HSE run on scandium tantalate (P-4m2, tetragonal), on the lattice of YTaO4 finished: calculated smallest direct gap = 4.139 eV
vdW-DF-cx run on CsCdSb (P4/nmm, tetragonal) finished: energy of formation = -0.52 eV per atom
GGA-PBE run on VPtS2Se2, sheet, on the lattice of SnPtS2Se2 (remark: doubtful) finished: density of states within about 0.2 eV of the Fermi level = 0.400 states/eV per atom, spin polarisation near the Fermi level = 87.76 %
HSE06@PBE run on 10H-ZnS (P63mc), +1.6% biaxial strain in the (10-10) plane finished: calculated smallest direct gap = 3.217 eV [experiment: unstrained ZnS (β, F-43m): band gap = 3.66 eV]
rev-vdW-DF2 run on CuSbSe2 (Immm) finished: density of states within about 0.2 eV of the Fermi level = 0.195 states/eV per atom
r²SCAN run on NaAuBr₂ (R-3m, rhombohedral), at 1 GPa finished: change in volume = -2.800 %
HSE06@PBE run on HfSSe, sheet finished: ionization potential = 6.17 eV
r²SCAN run on magnesium chromite (I4₁/amd, tetragonal), +3% biaxial strain in the (001) plane, other dimensions held finished: net moment = 0.00 μB per atom
HSE06+D3(BJ) run on ordered GaP₀.₇₅As₀.₂₅ (P3m1, trigonal) finished: calculated smallest direct gap = 1.718 eV
r2SCAN+rVV10 run on ZnPbO2 (P4mm) finished: calculated band gap = 1.77 eV
RPBE run on Sr₂TiRuO₆ (P4/mmm, tetragonal) finished: density of states within about 0.2 eV of the Fermi level = 0.360 states/eV per atom
LDA run on h-BN (P63/mmc), +1.8% shear strain between [1-100] and [11-20] (remark: doubtful) finished: hole mass (harmonic mean over directions) = 0.927 m_e
HSEsol run on GeC, sheet, +0.8% uniaxial strain along a shortest lattice vector finished: calculated smallest direct gap = 2.825 eV
SevenNet-0 (machine-learned potential) run on Mg₂SnGeO₆ (R3, rhombohedral) finished: bulk modulus = 149 GPa
LDA run on PbTi₂SnSe₆ (P4/mmm, tetragonal) (remark: doubtful) finished: density of states within about 0.2 eV of the Fermi level = 0.494 states/eV per atom
r2SCAN+rVV10 run on HfTi₃Si₂Ge₂ (Pm, monoclinic) (remark: doubtful: it includes the strain energy of another functional's geometry) finished: energy of formation = -0.75 eV per atom
GGA-PBEsol run on ordered In₀.₈Al₀.₂Sb (Imm2, orthorhombic), +2.25% shear strain between [100] and [001] finished: energy relative to the unstrained cell = 1.432 meV/atom, shear stress = 0.623 GPa
GGA-PBE run on zinc metagermanate ilmenite finished: lattice constant a = 5.042 Å, lattice constant c = 14.06 Å, density = 5.989 g/cm³, mean distance to the nearest neighbour = 1.928 Å, shortest distance from Zn to its first shell of neighbours = 2.018 Å, longest distance from Zn to its first shell of neighbours = 2.018 Å [experiment: a = 4.957, c = 13.86 Å (ilmenite type, high-pressure phase)]
GGA-PBE run on Os₂B₃C (Pmn2₁, orthorhombic), at 12 GPa finished: lattice constant a = 2.812 Å, lattice constant b = 8.232 Å, lattice constant c = 4.565 Å, density = 13.35 g/cm³, mean distance to the nearest neighbour = 1.860 Å, shortest distance from B to its first shell of neighbours = 1.665 Å
PBE+D3(BJ) run on Mg₂AsI (R3m, rhombohedral), on the lattice of Mg2AsBr (remark: without LO-TO splitting) finished: top optical phonon = 364 cm⁻¹
PET-MAD-S 1.6 (machine-learned potential) run on BaB2ZrO6 (R-3), -1% biaxial strain in the (0001) plane finished: energy relative to the unstrained cell = 1.486 meV/atom, mean in-plane stress, positive in tension = -1.785 GPa
GGA-PBEsol run on InGaO₃ (I4/mcm, tetragonal), at 2.5 GPa finished: mean electron mass = 0.15 electron masses
PET-OMat-S (machine-learned potential) run on CaH₂O₂, sheet, -1.5% biaxial strain in its plane (remark: without LO-TO splitting) finished: top optical phonon = 3810 cm⁻¹
GGA-PBEsol run on CdCuSSe (Pmm2, orthorhombic) finished: density = 5.418 g/cm³, mean distance to the nearest neighbour = 2.346 Å, lattice constant a = 3.910 Å, lattice constant b = 3.914 Å, lattice constant c = 5.747 Å, mean distance from the Cu site to its 4 nearest neighbours = 2.317 Å
GGA-PBEsol run on Nb₂W₂Mo (Cm, monoclinic), +1.5% biaxial strain in the (001) plane finished: density of states within about 0.2 eV of the Fermi level = 0.514 states/eV per atom, energy relative to the unstrained cell = 8.346 meV/atom, mean in-plane stress, positive in tension = 5.664 GPa
GGA-PBE run on NaCl-type chromium monocarbide (remark: without LO-TO splitting) finished: top optical phonon = 452 cm⁻¹
GGA-PBE run on hcp yttrium (P6₃/mmc, hexagonal) (remark: doubtful) finished: mean Fermi velocity = 2.624 10⁵ m/s
GGA-PBEsol run on SnGeSb₄Te₈, sheet, +4% biaxial strain in its plane finished: energy relative to the unstrained cell = 21.20 meV/atom, mean in-plane stress, positive in tension = 3.674 N/m
PET-OMAD-S+D3(BJ) (machine-learned potential) run on V2O5 (C2/m) finished: energy relative to the Pmmn structure = 132.5 meV/atom
GGA-PBE run on anti-K2NiF4-type Ba₄Sb₂O finished: lowest optical phonon at the zone centre (negative if imaginary) = -87.74 cm⁻¹
GW (G0W0 from PBE) run on B1 silver chloride, +3% uniaxial strain along [001], other dimensions held finished: calculated band gap = 2.12 eV [experiment: unstrained AgCl (Fm-3m): band gap = 3.2 eV (298 K)]
LDA run on In₂Al₂N₃P (Pmm2, orthorhombic) finished: density of states within about 0.2 eV of the Fermi level = 0.081 states/eV per atom